1. Rb$_{3}$CuO$_{2}$ [P2$_{1}$/c], gap: HSE06, wavelength: 589, thickness: 500: an independent-particle absorption spectrum (r2SCAN, shifted to HSE06's gap) theoretical blueshift of the optical absorption onset from the electronic band gap 0.57 eV, refractive index at 589 nm 1.82, optical birefringence at 589 nm 0.024
2. InNbO3 [R-3], gap: HSE06, wavelength: 589, thickness: 500: an independent-particle absorption spectrum (r2SCAN, shifted to HSE06's gap) theoretical blueshift of the optical absorption onset from the electronic band gap 0.67 eV, refractive index at 589 nm 2.70, optical birefringence at 589 nm 0.170
3. Mg$_{3}$SeS$_{2}$ [Cmc2$_{1}$], gap: HSE06, wavelength: 589, thickness: 500: an independent-particle absorption spectrum (r2SCAN, shifted to HSE06's gap) theoretical blueshift of the optical absorption onset from the electronic band gap 0.09 eV, refractive index at 589 nm 2.07, optical birefringence at 589 nm 0.021
4. PrOS [Cmce], gap: HSE06, wavelength: 589, thickness: 500: an independent-particle absorption spectrum (r2SCAN, shifted to HSE06's gap) (remark: 4f levels left out) theoretical blueshift of the optical absorption onset from the electronic band gap 0.73 eV, refractive index at 589 nm 2.37, optical birefringence at 589 nm 0.273